DFT results

According to DFT-PBE, a (100) slab of Ca2As (I4/mmm) (slab thickness = 9.2 Å) has a mean NN distance of 2.969 angstrom, a height difference between the highest and lowest nuclei in the film of 8.212 angstrom and a min. internuclear distance of 2.801 angstrom.
According to DFT-PBEsol, a (010) slab of SrCaSi (Pnma) (slab thickness = 9.8 Å) has a mean NN distance of 2.981 angstrom, a height difference between the highest and lowest nuclei in the film of 7.857 angstrom and a min. internuclear distance of 2.853 angstrom.
At the DFT (LDA) level, the (100) surface of CsPbBr3 (I4/mcm) (11.9 Å film) shows a mean NN distance of 2.996 angstrom, a height difference between the highest and lowest nuclei in the film of 10.39 angstrom and a min. internuclear distance of 2.769 angstrom.
At the DFT-PBEsol level, a (100) slab of CaBe2Ge2-type LaNi2As2 (slab thickness = 4.2 Å) shows a mean NN distance of 2.428 angstrom, a height difference between the highest and lowest nuclei in the film of 2.710 angstrom and a min. internuclear distance of 2.330 angstrom.
According to DFT-PBE, a (11-20) slab of barium antimonate (P-31m) (slab thickness = 10.8 Å) has a mean NN distance of 2.053 angstrom, a height difference between the highest and lowest nuclei in the film of 10.25 angstrom and a min. internuclear distance of 1.862 angstrom.
At the DFT-PBE level, a (11-20) slab of Ti2AlC MAX phase (P63/mmc) (slab thickness = 7.7 Å) shows a mean NN distance of 2.224 angstrom, a height difference between the highest and lowest nuclei in the film of 6.021 angstrom and a min. internuclear distance of 2.005 angstrom.
At the DFT-PBEsol level, a (11-20) slab of Sr2OS (R-3m) (slab thickness = 7.8 Å) shows a mean NN distance of 2.481 angstrom, a height difference between the highest and lowest nuclei in the film of 6.817 angstrom and a min. internuclear distance of 2.346 angstrom.
According to DFT-r2SCAN, a (11-20) slab of K2PtC2 (P-3m1) (slab thickness = 5.2 Å) has a mean NN distance of 2.005 angstrom, a height difference between the highest and lowest nuclei in the film of 3.232 angstrom and a min. internuclear distance of 1.267 angstrom.
At the DFT-PBE level, a (11-20) slab of MgCdZn2O4 (P3m1) (slab thickness = 8.4 Å) shows a mean NN distance of 1.973 angstrom, a height difference between the highest and lowest nuclei in the film of 7.342 angstrom and a min. internuclear distance of 1.866 angstrom.
At the DFT-PBEsol level, the (0001) surface of TaGe2 (P6222) (9.0 Å film) shows a mean NN distance of 2.602 angstrom, a height difference between the highest and lowest nuclei in the film of 7.102 angstrom and a min. internuclear distance of 2.553 angstrom.
According to PBE+D3(BJ), a sheet of VSnS4 (P2/m) (2 layers) (remark: doubtful: the cells may differ in a second way, such as a distortion that only some of them made, so their differences needn't come from the stated change) has a mean NN distance of 2.391 angstrom, a thickness between the outermost atoms of 8.427 angstrom and a mean interlayer d-spacing of 5.510 angstrom.
According to DFT-PBE, a (001) slab of β-iron monoboride (Pnma) (slab thickness = 8.0 Å) has a mean NN distance of 1.918 angstrom, a height difference between the highest and lowest nuclei in the film of 7.013 angstrom and a min. internuclear distance of 1.664 angstrom.